Computed values

compound, symmetry, case, theory, net spin magnetization integrated over the cell [μ_B], maximum local spin moment [μ_B]
CsV2S2O, P4/mmm, "Mn substituting for V, 1 in 8", HSE12s, 2, 4.266